Relaxed structures from a DFT study of interstitial O near the interface of monoclinic ZrO2(001) on amorphous SiO2

They can include metastable forms and reference structures, such as a clean host or a free molecule. Learned potentials proposed many of the starting structures, and made any amorphous part.

A periodic cell (O179Si39Zr50, charge -2), relaxed in r2SCAN:
268
Lattice="11.5549 0 0 0.1303 11.6515 0 0 0 26.6745" pbc="T T T"
O 10.611 1.859 0.114
O 0.567 4.124 0.056
O 2.911 8.71 0.098
O 8.03 8.904 0.107
O 3.486 11.414 0.063
O 1.187 6.818 0.195
O 6.233 4.186 0.306
O 2.808 2.29 0.502
O 9.759 5.353 0.536
O 0.608 9.395 0.491
O 7.515 0.272 0.626
Zr 5.748 11.482 0.662
O 5.48 7.06 0.804
Zr 3.544 6.817 0.999
Zr 10.096 9.079 0.983
Zr 0.816 2.253 1.245
Zr 7.848 4.524 1.231
Zr 9.21 0.785 1.407
Zr 4.788 3.207 1.384
Zr 0.157 5.636 1.587
Zr 2.447 10.183 1.555
Zr 6.885 8.04 1.671
O 1.221 0.321 1.792
O 8.402 2.713 1.815
O 3.67 4.909 1.767
O 5.934 9.807 1.898
O 10.762 7.426 2.029
O 5.525 1.463 2.371
O 10.221 10.78 2.425
O 7.822 6.212 2.468
O 0.932 3.815 2.562
O 3.332 8.447 2.591
O 8.708 8.729 2.735
O 10.924 1.755 2.768
O 6.367 4.043 2.837
O 1.764 6.328 2.804
O 3.918 11.056 2.783
O 3.566 2.863 3.243
O 10.431 5.164 3.244
O 8.207 0.562 3.296
O 1.265 9.816 3.278
O 5.957 7.647 3.521
Zr 0.234 0.007 3.695
Zr 7.22 2.319 3.717
Zr 2.668 4.65 3.733
Zr 9.596 7.035 3.744
Zr 4.903 9.432 3.777
Zr 4.025 1.063 4.044
Zr 8.762 10.391 4.117
Zr 10.965 3.387 4.182
Zr 6.395 5.735 4.188
Zr 1.811 8.007 4.152
O 1.975 0.773 4.443
O 8.952 3.052 4.533
O 4.386 5.422 4.497
O 6.739 10.107 4.487
O 11.348 7.599 4.6
O 5.921 1.332 5.055
O 1.332 3.666 5.132
O 8.301 5.981 5.137
O 10.648 10.643 5.079
O 3.692 8.319 5.189
O 11.271 1.478 5.385
O 6.685 3.808 5.416
O 2.111 6.123 5.434
O 9.06 8.453 5.407
O 4.444 10.811 5.379
O 3.636 2.073 5.93
O 1.391 9.064 5.939
O 10.595 4.429 5.989
O 8.367 11.408 5.952
O 6.023 6.646 6.085
Zr 1.625 1.738 6.349
Zr 6.357 11.042 6.349
Zr 8.565 4.079 6.401
Zr 3.978 6.404 6.428
Zr 10.962 8.682 6.404
Zr 10.001 0.411 6.762
Zr 5.377 2.765 6.753
Zr 0.8 5.098 6.83
Zr 7.782 7.402 6.829
Zr 3.154 9.728 6.792
O 6.805 9.197 7.143
O 2.202 11.542 7.099
O 9.078 2.255 7.181
O 4.431 4.568 7.175
O 11.444 6.91 7.28
O 6.266 1.055 7.691
O 10.982 10.357 7.695
O 1.679 3.376 7.756
O 8.655 5.699 7.801
O 4.051 8.02 7.81
O 0.131 1.276 8.02
O 7.099 3.64 8.037
O 4.85 10.59 7.985
O 2.49 5.955 8.073
O 9.455 8.248 8.086
O 2.025 9.365 8.542
O 8.893 0.072 8.563
O 4.32 2.446 8.583
O 11.259 4.738 8.669
O 6.739 7.091 8.732
Zr 7.99 1.885 8.976
Zr 3.369 4.245 9.039
Zr 5.739 8.88 9.022
Zr 1.13 11.201 8.977
Zr 10.334 6.567 9.15
Zr 4.746 0.601 9.348
Zr 0.181 2.915 9.448
Zr 9.475 9.91 9.431
Zr 7.184 5.249 9.493
Zr 2.538 7.617 9.523
O 2.745 0.238 9.748
O 7.474 9.608 9.792
O 9.735 2.427 9.931
O 5.166 4.925 9.903
O 0.556 7.156 9.981
O 6.646 0.849 10.304
O 11.364 10.216 10.277
O 2.064 3.198 10.37
O 9.056 5.406 10.43
O 4.477 7.805 10.445
O 7.415 3.31 10.594
O 5.206 10.313 10.587
O 0.498 0.999 10.658
O 2.884 5.645 10.665
O 9.792 7.983 10.796
O 4.363 1.61 11.135
O 2.148 8.937 11.154
O 9.059 11.045 11.208
O 11.357 3.881 11.317
O 6.788 6.164 11.58
Zr 2.358 1.233 11.669
Zr 9.297 3.63 11.674
Zr 4.776 5.946 11.705
Zr 7.127 10.562 11.708
Zr 0.134 8.327 11.799
Zr 6.183 2.215 11.881
Zr 3.903 9.553 11.99
Zr 10.855 11.639 11.953
Zr 1.603 4.627 12.108
O 7.57 8.834 12.447
O 3.036 11.226 12.433
O 5.047 3.868 12.518
Zr 8.49 7.097 12.501
O 1.507 6.945 12.605
O 11.062 9.903 12.788
O 7.295 0.697 12.931
O 9.721 1.674 12.887
O 2.612 2.938 12.967
O 7.695 3.094 13.118
O 9.451 4.99 13.123
O 4.05 7.783 13.071
O 5.48 10.656 13.166
O 0.709 0.613 13.298
O 3.324 5.465 13.273
O 10.599 7.116 13.257
Si 2.755 6.943 13.64
O 4.767 1.612 13.704
Si 8.323 1.723 13.748
Si 4.085 3.169 13.691
O 0.488 4.836 13.69
Si 10.679 5.618 14.004
O 1.616 9.85 14.341
Si 5.055 0.074 14.37
O 8.209 6.996 14.452
Si 0.883 11.328 14.618
O 4.127 3.837 15.077
O 2.305 7.415 15.105
O 3.997 11.116 15.244
O 10.935 11.07 15.213
O 8.299 1.654 15.347
O 6.237 0.268 15.406
O 10.453 5.344 15.57
Si 1.64 8.8 15.615
O 9.112 9.179 15.573
O 1.582 0.312 15.863
Si 8.393 7.736 15.882
O 11.65 8.664 16.042
Si 10.48 9.8 16.135
Si 6.884 1.496 16.272
O 6.097 2.853 16.317
O 6.961 7.965 16.51
Si 2.96 11.101 16.481
Si 4.606 3.885 16.674
O 2.506 9.559 16.744
O 9.295 6.999 17.031
Si 10.448 5.862 17.11
O 3.855 2.479 17.247
O 3.262 4.846 17.238
O 5.515 5.171 17.152
O 0.362 6.412 17.467
O 4.669 7.615 17.557
O 7.125 0.791 17.719
O 10.326 10.233 17.668
Si 6.093 8.289 17.824
O 3.316 0.064 17.87
Si 4.156 6.026 17.974
O 6.3 9.912 17.968
O 10.13 4.749 18.282
Si 3.142 1.629 18.352
O 1.547 1.812 18.635
O 2.731 6.721 18.712
Si 6.981 11.178 18.708
Si 1.191 6.545 18.87
Si 10.058 10.828 19.14
O 10.77 0.557 19.234
O 6.659 7.69 19.244
O 8.456 10.912 19.369
O 4.847 5.708 19.479
O 0.586 7.89 19.566
Si 0.4 1.54 19.744
Si 10.836 4.466 19.745
O 3.931 1.797 19.755
O 0.642 5.324 19.822
O 5.924 11.518 19.892
O 11.196 2.923 20.039
Si 6.11 6.429 20.095
O 10.663 9.873 20.301
O 7.381 5.452 20.366
O 1.775 10.1 20.486
Si 0.496 9.082 20.585
Si 4.774 0.811 20.696
O 9.831 4.855 20.973
O 1.129 0.929 21.093
Si 2.16 11.288 21.529
O 3.759 11.618 21.534
O 5.766 1.715 21.603
Si 8.349 5 21.558
O 5.604 6.869 21.615
O 5.247 4.229 22.11
O 0.465 8.567 22.14
O 7.767 3.57 22.163
Si 6.258 3.006 22.41
Si 5.105 5.752 22.652
O 8.345 6.146 22.753
O 1.687 10.721 23.019
O 3.61 5.885 23.212
Si 0.753 9.441 23.458
O 6.106 2.495 23.965
O 6.052 5.874 23.981
Si 7.469 6.611 24.04
O 10.904 9.921 24.093
O 7.246 8.196 24.307
O 10.201 0.721 24.419
O 1.747 4.707 24.427
O 11.357 3.005 24.483
O 3.565 1.45 24.639
Si 3.264 5.198 24.635
O 1.383 8.511 24.637
O 8.381 10.483 24.565
O 10.824 5.531 24.82
Si 4.848 2.446 24.949
Si 9.901 10.873 24.883
O 4.173 3.905 25.037
Si 0.362 4.388 25.118
Si 11.202 1.626 25.265
Si 7.381 9.454 25.331
O 8.241 6.055 25.375
O 1.145 1.059 25.705
O 3.47 6.228 25.816
Si 9.787 6.251 25.827
O 6.043 10.241 25.764
Si 2.78 1.093 26.013
O 10.23 7.765 26.066
Si 1.412 8.302 26.232
O 5.274 1.837 26.415
O 10.048 10.872 26.507

A periodic cell (O179Si39Zr50, charge -2), relaxed in r2SCAN:
268
Lattice="11.5549 0 0 0.1303 11.6515 0 0 0 26.6745" pbc="T T T"
O 10.602 1.887 0.124
O 0.568 4.152 0.065
O 2.908 8.738 0.109
O 8.02 8.921 0.113
O 3.482 11.441 0.078
O 1.184 6.847 0.199
O 6.222 4.212 0.322
O 2.801 2.315 0.509
O 9.746 5.376 0.542
O 0.601 9.416 0.503
O 7.512 0.294 0.62
Zr 5.745 11.505 0.652
O 5.467 7.087 0.805
Zr 3.532 6.839 1.002
Zr 10.086 9.102 0.991
Zr 0.806 2.274 1.257
Zr 7.836 4.544 1.251
Zr 9.2 0.81 1.415
Zr 4.771 3.226 1.39
Zr 0.143 5.661 1.596
Zr 2.432 10.203 1.571
Zr 6.864 8.07 1.683
O 1.208 0.344 1.806
O 8.387 2.732 1.829
O 3.655 4.933 1.776
O 5.908 9.836 1.903
O 10.743 7.448 2.038
O 5.502 1.479 2.372
O 10.2 10.802 2.426
O 7.8 6.235 2.48
O 0.908 3.837 2.571
O 3.308 8.461 2.603
O 8.688 8.75 2.745
O 10.904 1.774 2.776
O 1.738 6.344 2.82
O 3.887 11.069 2.815
O 6.348 4.06 2.854
O 3.539 2.879 3.245
O 10.403 5.182 3.248
O 8.18 0.577 3.299
O 1.239 9.833 3.288
O 5.928 7.663 3.526
Zr 0.207 0.024 3.706
Zr 7.193 2.333 3.732
Zr 2.642 4.665 3.746
Zr 9.567 7.052 3.755
Zr 4.874 9.449 3.795
Zr 3.996 1.083 4.057
Zr 8.73 10.41 4.127
Zr 10.934 3.407 4.192
Zr 6.366 5.753 4.203
Zr 1.783 8.026 4.166
O 1.945 0.791 4.457
O 4.357 5.432 4.516
O 6.709 10.118 4.504
O 8.921 3.064 4.551
O 11.318 7.613 4.613
O 5.888 1.35 5.067
O 1.298 3.685 5.139
O 10.613 10.662 5.084
O 8.269 5.997 5.152
O 3.661 8.337 5.204
O 11.236 1.495 5.394
O 6.655 3.823 5.439
O 9.027 8.467 5.42
O 4.417 10.826 5.405
O 2.081 6.139 5.452
O 3.601 2.098 5.936
O 10.559 4.447 5.999
O 1.358 9.081 5.951
O 8.329 11.428 5.96
O 5.988 6.665 6.097
Zr 1.589 1.754 6.36
Zr 8.531 4.09 6.424
Zr 3.944 6.415 6.449
Zr 10.927 8.697 6.415
Zr 6.325 11.049 6.374
Zr 9.96 0.431 6.773
Zr 5.34 2.777 6.77
Zr 0.763 5.117 6.843
Zr 7.745 7.414 6.848
Zr 3.119 9.742 6.812
O 2.165 11.557 7.111
O 9.038 2.272 7.208
O 4.402 4.584 7.203
O 6.77 9.208 7.168
O 11.404 6.927 7.298
O 6.223 1.066 7.711
O 10.938 10.374 7.699
O 1.632 3.393 7.762
O 8.614 5.709 7.823
O 4.01 8.031 7.829
O 0.087 1.292 8.022
O 4.811 10.596 8.017
O 7.056 3.648 8.068
O 2.452 5.964 8.096
O 9.411 8.26 8.099
O 8.843 0.084 8.574
O 4.264 2.448 8.588
O 1.982 9.375 8.557
O 11.207 4.751 8.681
O 6.69 7.092 8.754
Zr 7.937 1.891 9.007
Zr 1.078 11.211 8.98
Zr 3.321 4.249 9.057
Zr 5.692 8.884 9.056
Zr 10.288 6.581 9.165
Zr 4.699 0.613 9.374
Zr 9.415 9.922 9.444
Zr 0.122 2.927 9.455
Zr 7.129 5.252 9.523
Zr 2.502 7.632 9.546
O 2.696 0.239 9.76
O 7.42 9.617 9.818
O 5.116 4.901 9.95
O 9.679 2.435 9.96
O 0.514 7.164 9.998
O 6.59 0.856 10.337
O 11.309 10.227 10.276
O 2 3.207 10.368
O 8.999 5.429 10.471
O 4.434 7.8 10.467
O 0.434 1.005 10.644
O 7.36 3.312 10.634
O 5.155 10.316 10.633
O 2.839 5.646 10.694
O 9.743 7.995 10.797
O 4.307 1.64 11.148
O 2.112 8.949 11.178
O 8.993 11.064 11.218
O 11.298 3.894 11.332
O 6.729 6.157 11.605
Zr 2.292 1.228 11.664
Zr 9.241 3.636 11.707
Zr 4.718 5.928 11.748
Zr 0.096 8.339 11.806
Zr 7.067 10.574 11.751
Zr 10.658 0.002 11.95
Zr 6.117 2.218 11.931
Zr 3.863 9.563 12.047
Zr 1.541 4.63 12.116
Zr 8.444 7.095 12.48
O 7.528 8.833 12.454
O 3.021 11.248 12.452
O 4.979 3.848 12.627
O 1.458 6.951 12.627
O 10.985 9.909 12.768
O 9.669 1.691 12.92
O 2.522 2.927 12.946
O 7.251 0.711 12.967
O 4.011 7.755 13.086
O 0.683 0.61 13.24
O 7.637 3.11 13.156
O 9.406 4.982 13.172
O 10.541 7.119 13.243
O 5.444 10.664 13.236
O 3.259 5.446 13.31
O 4.675 1.575 13.747
Si 3.962 3.111 13.738
O 0.44 4.843 13.714
Si 2.708 6.932 13.659
Si 8.271 1.742 13.784
Si 10.64 5.641 14.019
O 1.593 9.829 14.268
O 8.135 6.988 14.442
Si 4.965 0.053 14.479
Si 0.882 11.322 14.561
O 2.274 7.41 15.127
O 10.908 11.069 15.111
O 3.836 3.704 15.163
O 3.985 10.941 15.337
O 8.242 1.705 15.389
O 6.191 0.326 15.459
O 9.014 9.196 15.543
O 10.46 5.435 15.606
Si 1.573 8.809 15.567
O 1.573 0.315 15.782
Si 8.296 7.754 15.851
O 11.55 8.616 15.861
Si 10.432 9.795 16.012
Si 6.857 1.513 16.347
O 6.14 2.947 16.477
O 6.849 7.95 16.486
Si 2.899 11.128 16.561
O 4.005 1.737 16.678
Si 4.494 3.45 16.69
O 4.823 5.168 16.808
O 2.33 9.573 16.75
O 9.145 7.008 17.039
Si 10.346 5.93 17.145
O 10.357 10.248 17.536
O 0.175 6.618 17.606
O 4.656 7.729 17.71
O 7.181 0.828 17.787
Si 4.255 6.127 17.948
Si 6.13 8.382 17.86
O 3.071 0.003 18.017
O 3.544 3.478 18.043
O 6.414 9.971 17.957
Si 3.243 1.778 18.179
O 2.658 6.177 18.201
O 10.088 4.76 18.273
O 1.602 1.91 18.59
Si 1.223 6.43 18.827
Si 7.117 11.19 18.769
Si 10.211 10.73 19.058
O 10.943 0.423 19.249
O 6.732 7.756 19.256
O 5.001 5.742 19.351
O 8.615 10.867 19.352
O 4.142 1.656 19.569
Si 0.508 1.53 19.679
Si 10.819 4.395 19.712
O 1.225 7.77 19.719
O 0.648 5.235 19.765
O 11.137 2.843 19.959
O 10.855 9.595 20.033
O 6.115 11.424 20.016
Si 6.192 6.488 20.1
O 7.442 5.504 20.372
O 1.894 10.15 20.501
Si 4.878 0.778 20.642
Si 0.728 9.027 20.554
O 9.864 4.828 20.97
O 1.231 0.994 21.073
Si 2.253 11.358 21.525
O 3.723 0.013 21.552
O 5.831 1.744 21.55
Si 8.392 5.014 21.575
O 5.571 6.882 21.572
O 5.261 4.252 22.069
O 0.544 8.613 22.128
O 7.777 3.609 22.178
Si 6.266 3.021 22.386
Si 5.111 5.76 22.636
O 8.384 6.18 22.748
O 1.739 10.783 23.012
O 3.621 5.9 23.204
Si 0.799 9.505 23.444
O 6.082 2.516 23.939
O 6.077 5.894 23.941
Si 7.49 6.635 24.032
O 10.932 9.974 24.056
O 7.251 8.215 24.302
O 10.192 0.753 24.429
O 1.746 4.742 24.427
O 11.362 3.03 24.493
O 3.549 1.476 24.646
Si 3.265 5.225 24.634
O 1.395 8.569 24.643
O 8.4 10.486 24.559
O 10.825 5.554 24.829
Si 4.838 2.467 24.941
Si 9.917 10.892 24.876
O 4.174 3.932 25.03
Si 0.366 4.414 25.128
Si 11.196 1.652 25.275
Si 7.388 9.473 25.331
O 8.243 6.071 25.369
O 1.136 1.079 25.721
O 3.474 6.259 25.81
Si 9.786 6.273 25.834
O 6.05 10.265 25.755
Si 2.772 1.116 26.023
O 10.224 7.79 26.067
Si 1.41 8.334 26.235
O 5.271 1.864 26.409
O 10.055 10.885 26.502

A periodic cell (O179Si39Zr50, charge -1, net moment 1 μB), relaxed in r2SCAN:
268
Lattice="11.5549 0 0 0.1303 11.6515 0 0 0 26.6745" pbc="T T T"
O 10.592 1.85 0.109
O 0.537 4.119 0.056
O 2.903 8.706 0.099
O 8.011 8.901 0.1
O 3.469 11.409 0.062
O 1.182 6.804 0.194
O 6.218 4.185 0.308
O 2.785 2.287 0.501
O 9.725 5.353 0.523
O 0.595 9.381 0.494
O 7.499 0.26 0.628
Zr 5.727 11.48 0.677
O 5.479 7.051 0.779
Zr 3.548 6.813 0.982
Zr 10.081 9.072 0.98
Zr 0.795 2.245 1.244
Zr 7.833 4.512 1.239
Zr 9.193 0.777 1.405
Zr 4.773 3.207 1.396
Zr 0.139 5.628 1.587
Zr 2.431 10.176 1.556
Zr 6.873 8.031 1.67
O 1.203 0.312 1.789
O 8.383 2.7 1.818
O 3.652 4.911 1.762
O 5.917 9.794 1.893
O 10.744 7.417 2.024
O 5.509 1.453 2.376
O 10.204 10.769 2.417
O 7.804 6.202 2.473
O 0.914 3.805 2.561
O 3.316 8.43 2.585
O 8.693 8.717 2.731
O 10.904 1.746 2.765
O 6.346 4.031 2.839
O 1.732 6.314 2.815
O 3.907 11.048 2.774
O 3.551 2.859 3.242
O 10.405 5.151 3.234
O 8.192 0.55 3.297
O 1.252 9.806 3.28
O 5.932 7.632 3.511
Zr 7.204 2.306 3.719
Zr 2.646 4.642 3.736
Zr 9.577 7.022 3.741
Zr 0.347 11.649 3.691
Zr 4.884 9.418 3.771
Zr 4.007 1.054 4.042
Zr 1.793 7.995 4.149
Zr 8.745 10.379 4.113
Zr 10.947 3.378 4.18
Zr 6.375 5.725 4.188
O 1.957 0.767 4.438
O 8.935 3.045 4.534
O 4.366 5.408 4.501
O 6.721 10.092 4.482
O 11.329 7.58 4.603
O 5.902 1.321 5.054
O 1.313 3.656 5.134
O 8.282 5.97 5.139
O 10.631 10.632 5.074
O 3.672 8.308 5.184
O 11.252 1.469 5.379
O 6.667 3.798 5.416
O 2.095 6.111 5.447
O 9.043 8.441 5.407
O 4.423 10.801 5.37
O 3.617 2.065 5.93
O 1.372 9.049 5.938
O 8.348 11.397 5.949
O 10.578 4.426 5.987
O 6.005 6.639 6.082
Zr 1.606 1.73 6.343
Zr 6.338 11.033 6.338
Zr 8.547 4.073 6.399
Zr 3.963 6.39 6.43
Zr 10.946 8.665 6.4
Zr 5.358 2.76 6.749
Zr 9.983 0.401 6.751
Zr 0.782 5.087 6.834
Zr 7.765 7.389 6.826
Zr 3.134 9.716 6.782
O 6.788 9.185 7.138
O 2.174 11.526 7.086
O 9.059 2.245 7.175
O 4.417 4.562 7.19
O 11.438 6.903 7.298
O 6.247 1.047 7.685
O 10.963 10.346 7.69
O 1.66 3.367 7.763
O 8.637 5.69 7.808
O 4.031 8.01 7.805
O 0.112 1.271 8.01
O 7.079 3.634 8.035
O 4.83 10.582 7.967
O 2.475 5.938 8.099
O 9.44 8.232 8.089
O 2.009 9.351 8.545
O 8.879 0.062 8.559
O 4.302 2.439 8.584
O 11.232 4.724 8.672
O 6.709 7.074 8.729
Zr 7.978 1.876 8.961
Zr 5.714 8.865 9.002
Zr 1.106 11.189 8.958
Zr 3.355 4.233 9.056
Zr 10.317 6.554 9.155
Zr 4.73 0.588 9.328
Zr 0.17 2.908 9.444
Zr 9.461 9.899 9.414
Zr 7.154 5.238 9.492
Zr 2.509 7.603 9.52
O 2.726 0.233 9.723
O 7.46 9.582 9.779
O 9.724 2.422 9.927
O 5.139 4.912 9.931
O 0.538 7.12 10.012
O 6.63 0.835 10.287
O 11.347 10.196 10.271
O 2.046 3.189 10.382
O 9.025 5.404 10.446
O 4.448 7.795 10.444
O 0.476 0.98 10.636
O 7.404 3.301 10.579
O 5.186 10.3 10.557
O 2.86 5.634 10.723
O 9.775 7.96 10.811
O 4.344 1.602 11.125
O 2.116 8.898 11.165
O 9.043 11.024 11.196
O 11.349 3.883 11.33
Zr 2.334 1.21 11.635
O 6.756 6.157 11.593
Zr 9.287 3.624 11.659
Zr 4.745 5.943 11.741
Zr 7.113 10.53 11.671
Zr 6.167 2.204 11.845
Zr 0.118 8.3 11.819
Zr 10.838 11.611 11.928
Zr 3.883 9.526 11.956
Zr 1.595 4.608 12.148
O 7.57 8.819 12.445
O 3.002 11.199 12.395
Zr 8.468 7.077 12.486
O 5.027 3.859 12.553
O 1.484 6.967 12.716
O 11.065 9.893 12.8
O 7.266 0.667 12.905
O 9.697 1.651 12.87
O 2.606 2.89 12.969
O 7.669 3.075 13.098
O 9.42 4.961 13.138
O 4.048 7.775 13.077
O 5.462 10.592 13.122
O 0.661 0.64 13.279
O 10.562 7.092 13.283
O 3.306 5.468 13.365
O 4.859 1.577 13.674
Si 8.293 1.699 13.703
Si 4.08 3.088 13.675
O 0.462 4.812 13.724
Si 2.759 6.966 13.712
Si 10.645 5.59 14.013
Si 5.105 0.023 14.314
O 1.598 9.944 14.386
O 8.158 6.983 14.459
Si 0.828 11.4 14.621
O 4.021 3.617 15.128
O 3.954 11.236 15.149
O 2.376 7.553 15.176
O 10.897 11.09 15.245
O 8.232 1.634 15.309
O 6.31 0.009 15.371
O 10.409 5.306 15.587
O 9.134 9.119 15.63
Si 1.688 8.94 15.673
O 1.528 0.463 15.831
Si 8.35 7.7 15.885
Si 6.896 1.261 16.236
O 0.161 8.752 16.165
Si 10.474 9.816 16.179
O 5.788 2.376 16.35
Si 2.964 11.326 16.409
O 6.901 7.922 16.532
Si 4.822 3.844 16.56
O 4.19 5.469 16.688
O 6.293 4.559 16.785
O 2.542 9.783 16.78
Si 10.352 5.806 17.123
O 9.191 6.926 17.063
O 0.249 6.418 17.495
O 3.477 0.478 17.635
O 7.315 0.734 17.704
O 3.747 3.184 17.651
O 10.237 10.281 17.697
O 4.669 7.915 17.788
Si 6.219 8.383 17.908
Si 4.128 6.376 17.989
O 6.548 9.948 18.032
O 10.097 4.694 18.313
Si 3.216 1.9 18.412
O 2.638 6.467 18.576
O 1.619 1.937 18.718
Si 7.134 11.234 18.803
Si 1.086 6.528 18.869
O 10.919 0.549 19.243
O 5.046 5.707 19.161
Si 10.137 10.868 19.189
O 6.782 7.691 19.28
O 0.776 7.94 19.561
O 8.565 11.037 19.555
Si 0.479 1.576 19.807
O 4.015 1.828 19.809
Si 10.796 4.439 19.785
O 0.582 5.344 19.853
O 5.971 11.545 19.881
Si 6.184 6.4 20.047
O 11.201 2.919 20.105
O 10.755 9.857 20.291
O 7.387 5.384 20.373
O 1.86 10.152 20.505
Si 0.601 9.117 20.603
Si 4.845 0.822 20.735
O 9.825 4.855 21.015
O 1.213 0.972 21.149
O 5.476 6.783 21.479
O 5.871 1.687 21.634
Si 8.348 5.003 21.607
Si 2.231 11.319 21.583
O 3.834 11.632 21.573
O 5.248 4.183 22.078
O 0.551 8.575 22.136
O 7.783 3.594 22.246
Si 6.282 2.995 22.457
Si 5.068 5.707 22.608
O 8.321 6.211 22.722
O 1.732 10.729 23.047
O 3.58 5.837 23.174
Si 0.781 9.449 23.473
O 6.035 5.895 23.903
O 6.095 2.502 24
Si 7.444 6.643 24.028
O 10.912 9.926 24.056
O 7.196 8.216 24.3
O 10.192 0.713 24.407
O 1.721 4.711 24.43
O 11.342 2.997 24.478
O 8.382 10.467 24.549
O 3.551 1.451 24.643
Si 3.239 5.197 24.628
O 1.383 8.506 24.645
O 10.795 5.521 24.809
Si 9.901 10.861 24.87
Si 4.826 2.449 24.972
O 4.157 3.911 25.03
Si 0.336 4.383 25.119
Si 11.186 1.618 25.262
O 8.217 6.064 25.343
Si 7.363 9.469 25.334
O 1.129 1.049 25.698
Si 9.763 6.25 25.817
O 3.466 6.251 25.78
O 6.03 10.263 25.759
Si 2.76 1.087 26.017
O 10.214 7.762 26.053
Si 1.405 8.291 26.241
O 5.251 1.84 26.432
O 10.045 10.856 26.492
